DFT results

* rubidium lanthanum indium bromide (Rb<sub>2</sub>LaInBr<sub>6</sub>) [P2<sub>1</sub>/c, monoclinic]: r2SCAN+rVV10 quadrupole coupling size (La) 7.00 MHz, highest NQR line (La) 1.34 MHz, field gradient Vzz (In) 1.72 ×10²¹ V/m², field gradient's asymmetry (In) 0.68, quadrupole coupling size (In) 32.1 MHz, highest NQR line (In) 5.14 MHz
* MgIn4Ga [Pmmm]: DFT (r2SCAN) states at the Fermi level per eV per atom of its element (In 5s) 0.11, states at the Fermi level per eV per atom of its element (In 5p) 0.32, states at the Fermi level per eV per atom of its element (Ga 4s) 0.12, states at the Fermi level per eV per atom of its element (Ga 4p) 0.24
* sodium scandium plutonium bromide (NaScPuBr<sub>6</sub>) [P-31c, trigonal]: r2SCAN+U volume 32.3 Å³/atom
* BaZn intermetallic [P6<sub>3</sub>/mmc, hexagonal]: r2SCAN+rVV10 volume 39.0 Å³/atom
* Mg<sub>2</sub>Co<sub>3</sub>Ni intermetallic [R-3m, rhombohedral]: DFT (r2SCAN) absorption of a small sphere in water (400 to 700 nm) 19 μm²/μm³, absorption of a small sphere in water (700 to 1350 nm) 4.1 μm²/μm³
* lanthanum zinc manganese oxide (La<sub>2</sub>ZnMnO<sub>6</sub>) [P2<sub>1</sub>/c, monoclinic]: r2SCAN+U electron density of states mass 3.3 m_e, effective density of conduction states at 300 K 1.5e+20 per cm³, distance to the next conduction band of its spin 0.00 eV, hole mass 1.6 m_e, hole density of states mass 1.7 m_e, effective density of valence states at 300 K 5.7e+19 per cm³
* C<sub>14</sub>H<sub>14</sub>Br<sub>4</sub>O<sub>5</sub> [P-1, triclinic]: r2SCAN+SOC valence spin splitting 0.00 meV, valence spin splitting coefficient α 0.00 eV Å, conduction spin splitting 0.00 meV, conduction spin splitting coefficient α 0.00 eV Å
* MnNi<sub>3</sub>Zn<sub>4</sub> intermetallic [Immm, orthorhombic]: DFT (r2SCAN) mean Bader basin volume (Mn) 10.9 Å³, mean Bader basin volume (Ni) 12.8 Å³, mean Bader basin volume (Zn) 12.1 Å³